We ran LDA on tetragonal MoFeIr2 (P4/mmm) and found that its cell volume per atom is 13.2 Å^3/atom. We ran rev-vdW-DF2 on Ti2NbMoS8 (Pmm2) (-2% uniaxial strain along [100]) and found that its average DOS within approximately ±0.4 eV of the Fermi level is 0.478 states/eV per atom, its E(ε) − E(0) is 4.029 meV/atom and its uniaxial normal stress (compression negative) is -3.312 GPa. We ran PBEsol on tetragonal Co2RuNi2Al5 (P4mm) (uniaxial ε_[001] = -4.5%, ε_⊥ = 0) and found that its calculated band-gap energy is 0.00 eV. We ran vdW-DF2 on monoclinic C20H12As4S4 (C2/c) (remark: doubtful) and found that its electron effective mass m* is 3.08 m_0.